The etch step (*O)3SiF + HCl(g) + H2O(g) → (*O)2SiClF + *OH + H2O(g) (HCl breaking the Si-O back bond, with H2O as the proton's relay) on (101)-oriented α-cristobalite SiO2 with 4.9 single surface silanol groups per square nanometer (1.63 nm² cell) was studied in HSE06-D3(BJ)//r2SCAN+rVV10 (remark: not checked against measurements), where its coadsorption energy E_coads of both reactant molecules (negative = bound) equals -0.86 eV, its overall reaction energy (isolated reactants to isolated products) equals 0.82 eV, its reaction energy ΔE at the most favourable site found (isolated reactants to isolated products) equals 0.12 eV and its E(adsorbed products) − E(separated reactants) equals 0.27 eV.